First-principles data

| crystal | symmetry | case | method | orientationally averaged κ_ph at T = 600 K from the BTE with a machine-learned force field and an artificial mass for one element [W/m·K] | lattice thermal conductivity along the most conductive direction at 600 K from the Boltzmann transport equation (machine-learned potential, atomic mass of one element changed) [W/m·K] | lowest directional κ_L at 600 K from the phonon Boltzmann transport equation using a machine-learning interatomic potential, with one element's mass modified [W/m·K] | κ_L,max/κ_L,min at 600 K with the mass of one element altered (MLIP, BTE) | isotopically pure κ_lat at 600 K (orientational average, phonon BTE, machine-learned force field, mass substitution on one element) [W/m·K] | average fractional linewidth Γ/ω at T = 600 K from the ML-potential phonon BTE with a fictitious mass for one atomic species [%] |
|---|---|---|---|---|---|---|---|---|---|
| monoclinic SrCa₅O₆ | No. 12 | temperature: 600, mass of: Sr, mass: 40.1 | Boltzmann equation in PET-MAD, on a structure that the potential relaxed and DFT didn't, with Sr's mass set to 40.1 | 5.55 | 6.41 | 4.56 | 1.41 | 5.57 | 4.88 |